DFT results

When monoclinic PaTiO₄ (space group P2/c) is calculated with r2SCAN, the electron mass (at 10° from the normal to the bc plane) is 1.2 m_e, the electron mass (at 10° from c) is 9.6 m_e and the electron mass (along b) is 10 m_e. We ran r²SCAN+rVV10 on K3Na3CuBr8 (space group C2/m) and found that its electron mass (along b) is 3.7 m_e and its electron mass (at 19° from the normal to the ab plane) is 8.0 m_e. When orthorhombic Cs₄Au₂BiAs (space group Amm2) is calculated with r²SCAN+rVV10, the electron mass (along c) is 0.38 m_e, the electron mass (along b) is 0.54 m_e and the electron mass (along a) is 0.55 m_e. When monoclinic K₂NaSmCl₆ (space group P2₁/c) is calculated with r²SCAN+rVV10, the electron mass (along b) is 10 m_e, the electron mass (at 11° from a) is 14 m_e and the electron mass (at 11° from the normal to the ab plane) is 21 m_e. We ran r²SCAN+rVV10 on InIBr2 (space group C2/m) and found that its electron mass (at 15° from [101]) is 0.73 m_e, its electron mass (at 15° from [10−1]) is 0.85 m_e and its electron mass (along b) is 3.7 m_e. When monoclinic ScWN₃ (space group P2₁/m) is calculated with r2SCAN, the electron mass (along b) is 0.30 m_e, the electron mass (at 11° from c) is 0.93 m_e and the electron mass (at 11° from the normal to the bc plane) is 0.94 m_e. We ran r²SCAN+U on monoclinic BaLaCoTaO₆ (space group Cm) and found that its electron mass (along b) is 1.7 m_e, its electron mass (at 3° from the normal to the ab plane) is 5.3 m_e and its electron mass (at 3° from a) is 11 m_e. When orthorhombic CsLiCeO₃ (space group Cmcm) is calculated with r2SCAN, the electron mass (along a) is 15 m_e and the electron mass (along c) is 26 m_e.